formula; symmetry; system; method; remark; magnetic moment of the copper atom on the lattice site closest to the fault [Bohr magnetons]; magnetic moment of Cu far from the fault [Bohr magnetons]
RuAl (ruthenium aluminide); No. 221; substitutional Cu on the Ru site at the [001](110) unstable stacking fault; r²SCAN; this method probably overstates the magnetism; 0.00; 0.00